Computed values

Q: What does HSE06-D3(BJ)//r2SCAN+rVV10 give for the etch step (*Si)SiF3 + HF(g) → *SiH + SiF4(g) (HF breaking the last Si-Si back bond; once the site has reacted with 2 HF) on Si(111) covered by 1 ML H (one per top Si atom) (lateral cell area of 1.15 nm²) (remark: not checked against measurements)?
A: The adsorption energy before reaction (negative if bound) is -0.21 eV, the reaction energy (from the separated reactants to the separated products) is -1.55 eV, the reaction energy (from the separated reactants to the adsorbed products, before desorption) is -1.86 eV and the desorption energy of the gaseous product is 0.31 eV.